Q: What does r2SCAN+rVV10 give for the band of the bend of GeH bonded to three Ge (6 modes per cell) at the reacting site after the step H2S(g) → SH* + H* (at two bonded surface atoms (bare Ge and bare Ge)) on otherwise H-covered Ge(110) (1.4 nm² cell) (remark: not checked against measurements; this method's intensities are noisy on Si and Ge, and weak ones by twofold or more; the product may have lower forms)?
A: The infrared intensity per cell for polarization perpendicular to the surface is 4.5 km/mol.

Task: estimate the PBEsol result for the band of the symmetric Si-H stretch of SiH2 bonded to C and Ge (one mode per cell) at the reacting site after the step SiH3CH3(g) → SiH2CH3* + H* (at neighbouring atoms of two dimers in one row (bare Ge and bare Ge)) on clean 2×1-reconstructed Si(001) surface (2.4 nm² cell) (remark: not checked against measurements; the product may have lower forms).
Answer: infrared intensity per cell for polarization perpendicular to the surface 25 km/mol